GGA-PBE gives N incorporated on the O sublattice (NO) (site 5 of 7) in SnP2O7 (P-1) (1 in every 28 substituted) a total spin magnetic moment of the cell of 1 Bohr magnetons and a largest local spin magnetic moment μ_spin of 0.493 Bohr magnetons.
LDA predicts that O incorporated on the H sublattice (OH) (2-fold site) in K2MgH4 (I4/mmm) (2.78% O doping, +3.6% biaxial strain in the (001) plane) (remark: doubtful: the moment doesn't fit the electron count, so bands are partly filled on this k-mesh) has a total spin magnetic moment of the cell of 0.654 Bohr magnetons and a largest local spin magnetic moment μ_spin of 0.082 Bohr magnetons.
GGA-PBEsol gives Sb substituting for Si (site 1 of 2) in HfZrSi2O8 (I-4m2) (1 in 6) a total spin magnetic moment of the cell of 1 Bohr magnetons and a largest local spin magnetic moment μ_spin of 0.231 Bohr magnetons.
GGA-PBE gives a neutral As vacancy defect (VAs) (site 3 of 5) in ordered Ga0.8Al0.2As (Cm) (cell size N_atoms = 30) (remark: doubtful) a total spin magnetic moment of the cell of 0.249 Bohr magnetons and a largest local spin magnetic moment μ_spin of 0.020 Bohr magnetons.
GGA-PBE gives a neutral N vacancy defect (VN) (next to 3 Al and 1 In) in ScIn3Al2N6 (P3m1) (cell size N_atoms = 36) (remark: doubtful) a total spin magnetic moment of the cell of 0.125 Bohr magnetons and a largest local spin magnetic moment μ_spin of 0.006 Bohr magnetons.
HSE06@PBE gives N incorporated on the S sublattice (NS) (site 1 of 3) in Sn2PtS6 (P-3m1) (1 in every 24 substituted) (remark: doubtful) a total spin magnetic moment of the cell of 1 Bohr magnetons.
PBE+D3(BJ) gives Cu incorporated on the Pb sublattice (CuPb) in 4H-PbI2 (P63mc) (1 in every 8 substituted) (remark: doubtful) a total spin magnetic moment of the cell of 1 Bohr magnetons and a largest local spin magnetic moment μ_spin of 0.336 Bohr magnetons.
PW91 predicts that Cu incorporated on the Hf sublattice (CuHf) in monoclinic HfO2 (P21/c) (1 in every 8 substituted) has a total spin magnetic moment of the cell of 1.01 Bohr magnetons and a largest local spin magnetic moment μ_spin of 0.376 Bohr magnetons.
r²SCAN predicts that Bi incorporated on the Ge sublattice (BiGe) in GeSi2O6 (C2) (1 in every 4 substituted) has a total spin magnetic moment of the cell of 1 Bohr magnetons and a largest local spin magnetic moment μ_spin of 0.158 Bohr magnetons.
r²SCAN+D3(BJ) predicts that P incorporated on the Se sublattice (PSe) (site 3 of 4) in ordered In0.5Ga0.5Se (P3m1) (doped with 25% phosphorus) (remark: doubtful) has a total spin magnetic moment of the cell of 0.234 Bohr magnetons and a largest local spin magnetic moment μ_spin of 0.073 Bohr magnetons.
GGA-PBEsol gives N incorporated on the O sublattice (NO) (site 1 of 3) in B-Ta2O5 (doped with 10% nitrogen) a total spin magnetic moment of the cell of 1 Bohr magnetons and a largest local spin magnetic moment μ_spin of 0.449 Bohr magnetons.
GGA-PBE predicts that Ag incorporated on the Ge sublattice (AgGe) in argutite (GeO2) (1 in every 8 substituted) (remark: doubtful) has a total spin magnetic moment of the cell of 0.499 Bohr magnetons and a largest local spin magnetic moment μ_spin of 0.171 Bohr magnetons.